Computed values

| Compound | System | Method | Remark | Result |
|---|---|---|---|---|
| m-phase HfO$_{2}$ (P21/c), uncompensated V_O site fraction 1.56% | in its most stable orientation for a coherent match to the (001) plane of the polar polymorph under -2% biaxial strain, Hf$_{32}$O$_{63}$ supercell | r²SCAN+rVV10 | - | effective coordination number around Hf 6.6; mean bond length around Hf 2.106 angstrom; effective coordination number around O 3.4; mean bond length around O 2.106 angstrom |
| clean W(110) | reaction [C4H11O3P]* + Ru(tmm)(CO)3 → [C4H11O3P]Ru(tmm)(CO)2* + CO (Ru(tmm)(CO)3 = tricarbonyl(trimethylenemethane)ruthenium) at a full inhibitor layer of butylphosphonic acid (bound by BuPO3H2 → PC4H10O3* + ½ H2; 5.4 per nm²), less one molecule per cell,, 1.48 nm² supercell | optB88-vdW//r²SCAN+rVV10 | not checked against measurements; a structure isn't fully relaxed; from a constrained structure, not a true saddle; the reference layer relaxed to a lower form | energy of the transition state with respect to the separated reactants 3.45 eV; energy barrier with respect to the adsorbed state 4.04 eV |
| unpassivated, adsorbate-free p(2x2) Ge(100) with asymmetric surface dimers | reaction PH3 → PH2* + H*, 1.28 nm² supercell | HSE06-D3(BJ)//r²SCAN+rVV10 | r2SCAN+rVV10 missed its lab check on barriers; a lower path may exist | energy barrier with respect to the adsorbed state 0.73 eV; energy of the transition state with respect to the separated reactants -0.40 eV |
| amorphous SiO2 with 4.1 OH per nm² | pentakis(dimethylamido)tantalum adsorbed, 1.45 nm² cell | optB88-vdW//r²SCAN+rVV10 | not checked against measurements; one patch of a glass that a learned potential made; the slab has a lower form | molecular ΔE$_{ads}$ (negative for binding) -1.49 eV |
| formation of CHC* and CH* from CHCCH* on the Ni/Si-terminated (111) facet of NiSi already carrying 10.4 Si adatoms per nm² | surface cell area 1.16 nm² | optB88-vdW//rev-vdW-DF2 | not checked against measurements; the surface itself rearranges | reaction energy for separately adsorbed reactants and products -0.07 eV |
| reaction Co(CH3CH(CH3)NC(CH2)NCH(CH3)CH3)(iPr-amd)* → Co(iPr-amd)* + CH3CH(CH3)NC(CH2)NCH(CH3)CH3* on Si-terminated CoSi2(111) | iPr-amd: N,N'-diisopropylacetamidinate | rev-vdW-DF2 | this method puts whole depositions too far uphill | reaction energy for separately adsorbed reactants and products -1.75 eV |
| SiH2(NEt2)2 adsorbed on amorphous InGaZnO4 with 6.9 OH per nm² | coverage 0.43 per nm², intact | RPBE-D3//r²SCAN+rVV10 | not checked against measurements; one small patch, and a learned potential made the glass; the surface is metastable, as it has a lower form; at best metastable, as a reacted form is lower in r2SCAN+rVV10; a bond of the surface opens | electronic adsorption energy ΔE$_{ads}$, exothermic negative -1.53 eV |
| Si$_{3}$N$_{4}$(0001) (β phase, clean surface) | band of the antisymmetric Si-N stretch of N bonded to Hf and two Si (3 modes per cell) at the reacting site after the step HfCl4 → HfCl3* + Cl*, cell area 1.5 nm² | r²SCAN+rVV10 | not checked against measurements; the product may have lower forms | IR band intensity per simulation cell (electric field along the surface normal) 53 km/mol |